Simulation summary

Within PBE, the sulfur-bridged silicon dimer with H3CO– (left) and –OH (right) terminations at a strain of +0.5% is found to have a strain plus steric repulsion energy of 0.25 eV per dimer and an ionization energy of 4.45 eV.
H3C–Si–O–Si–NH2 dimers was studied in PBE, where its strain plus steric repulsion energy equals 0.32 eV per dimer and its ionization energy equals 3.63 eV.
the H3CO-Si(NH)-CH2-Si-H dimer structure (ε = +1.5%) was studied in PBE, where its strain plus steric repulsion energy equals 1.15 eV per dimer and its ionization energy equals 3.35 eV.
a dimerized surface with H–Si–CH2–Si–F units was studied in PBE, where its strain plus steric repulsion energy equals 0.13 eV per dimer and its ionization energy equals 4.76 eV.
the H2N–Si(μ-NH)Si–H surface dimer (strain ε = +1.5%) was studied in PBE, where its strain plus steric repulsion energy equals -0.02 eV per dimer.
the HS–Si–Si(NH)–CH3 dimer structure (applied strain: +1.5%) was studied in PBE, where its strain plus steric repulsion energy equals 1.05 eV per dimer and its ionization energy equals 4.26 eV.
Within PBE, the Cl–Si(O)(O)–S–Si–OH dimer under −2% strain is found to have a strain plus steric repulsion energy of 1.17 eV per dimer and an ionization energy of 4.94 eV.
Within PBE, HS–Si–Si(O)–CH3 dimers at −0.5% strain is found to have a strain plus steric repulsion energy of 1.02 eV per dimer and an ionization energy of 4.50 eV.
a surface made up of H2N–Si–O–Si–H dimer units was studied in PBE, where its strain plus steric repulsion energy equals 0.01 eV per dimer.
the H3C–Si–O–Si(O)–CH3 surface dimer under +1.5% strain was studied in PBE, where its strain plus steric repulsion energy equals 0.76 eV per dimer and its ionization energy equals 3.95 eV.
the Si(O)(O)–Si dimer bearing H3CO on the left and CH3 on the right (+1% applied strain) was studied in PBE, where its strain plus steric repulsion energy equals 0.75 eV per dimer and its ionization energy equals 3.68 eV.
Within PBE, H2N–Si(CH2)–O–Si–H dimers at +1.5% strain is found to have a strain plus steric repulsion energy of 1.01 eV per dimer and an ionization energy of 4.00 eV.